First-principles data

Within ωB97M-V//ωB97X-D3(BJ), the gas-phase ion-pair formation e⁻ + Co(CO)2(NO)(NH3) → Co(CO)2(NO)⁻ + NH3⁺ + e⁻ (remark: not checked against measurements; spin-contaminated) is found to have a thermodynamic threshold (T = 0 K) of 9.48 eV.
the gas-phase dissociative electron attachment e⁻ + Co(PF3)2 → Co(PF3) + PF3⁻ was studied in r2SCAN-D4//ωB97X-D3(BJ) (remark: not checked against measurements; the double hybrid and the other functionals disagree), where its thermodynamic threshold (T = 0 K) equals 1.85 eV.